Computed values

[HSE06] 4H-SiC [P63mc, No. 186], migration of the Al_{Si}–V_{Si} pair, path: the lowest for long-range travel within one plane, charge -1 (remark: a rival form or path lies close; the pair may not be bound; not checked against measurements): migration volume (positive if pressure raises the barrier) = 10.9 Å3